Calculated properties

Crystal, Symmetry, Method, Remark, Enthalpy of formation [eV atom⁻¹]
Br3ClS4Ti2, No. 1, HSE06+D3(BJ), -, -1.29
AuIn5, P4/mmm, HSE06, -, -0.05
Al2Co3Mg, No. 123, SCAN+rVV10, doubtful: it includes the strain energy of another functional's geometry, -0.39
AlGaP2, No. 26, SCAN, doubtful: it includes the strain energy of another functional's geometry, -0.60
AgO4VZn, No. 82, PBEsol, -, -1.64
CaMnO8S2, No. 12, LDA, doubtful: it includes the strain energy of another functional's geometry, -2.07
LaAg2Ga2, I4/mmm, SOGGA, -, -0.45
Ca4PBiBrCl, P2/m, r²SCAN+D3(BJ)-ATM, -, -1.72
COTi4, No. 10, rev-vdW-DF2, -, -1.34
Al6As5Sb, P3m1, LDA, doubtful: it includes the strain energy of another functional's geometry, -0.39
Cd3SSeTe, Cm, mBEEF, -, -0.65
MgHgS2, I41/amd, PBEsol, -, -0.74